Crystal; Space group; Case; Functional; Share of the lattice thermal conductivity that is tunnelling between modes at 300 K by the Boltzmann equation in a learned potential [%]; Share of the heat-carrying phonons' scattering that is by four-phonon collisions at 300 K by the Boltzmann equation in a learned potential [%]; Free path beyond which half of the heat is carried at 300 K by the Boltzmann equation in a learned potential [nm]
SrSc2S4; P2/m; temperature: 300; Boltzmann equation in PET-MAD, on a structure that the potential relaxed and DFT didn't; 3; 4; 19.6
AlLaO6Te; P312, trigonal; temperature: 300; Boltzmann equation in PET-MAD, on a structure that the potential relaxed and DFT didn't; 2; 4; 31.9
FLuSe; P4/nmm, tetragonal; temperature: 300; Boltzmann equation in PET-MAD, on a structure that the potential relaxed and DFT didn't; 6; 8; 6.5
AsLi3Se4; Pmn2_1, orthorhombic; temperature: 300; Boltzmann equation in PET-MAD, on a structure that the potential relaxed and DFT didn't; 8; 13; 26.2